{"formula": "ZnK2Cs2P2", "sg": "R-3m", "xc": "HSEsol", "calculated minimum direct energy gap [eV]": 1.803}
{"formula": "Al4In2As3PSb2", "sg": "C2", "xc": "hybrid DFT (HSE06)", "atomic volume [Å³ per atom]": 26.2}
{"formula": "Rh2LaB2O", "sg": "I4/mmm", "case": "+1.5% shear deformation between [110] and [001]", "xc": "PET-MAD-S 1.6 (machine-learned potential)", "remark": "without LO-TO splitting", "ω_max(Γ) [1/cm]": 669}
{"formula": "TaCoGe", "sg": "P4/nmm", "case": "+1.5% uniaxial strain along [001]", "xc": "DFT (r2SCAN)", "a-axis length [Å]": 3.656, "c-axis lattice parameter [Å]": 6.297, "crystal density [g cm⁻³]": 12.33, "mean distance to the closest neighbouring atom [Å]": 2.467, "smallest first-neighbour distance of tantalum [Å]": 2.651, "distance from Ta to its farthest first-shell neighbor [Å]": 2.785}
{"formula": "NiFe3B2", "sg": "Fmm2", "xc": "DFT (LDA)", "net magnetic moment μ [μB/atom]": 0.92}
{"formula": "In2MgSe4", "sg": "I-42m", "case": "-0.8% isotropic strain within the (110) plane", "xc": "HISS", "atomic volume [Å³ per atom]": 28.0}
{"formula": "SnSi6C7", "sg": "I-4m2", "xc": "GFN1-xTB (tight binding)", "calculated energy gap [eV]": 1.83}
{"formula": "In2AgCuS4", "sg": "I-4", "xc": "hybrid DFT (HSE06)", "calculated energy gap [eV]": 1.27}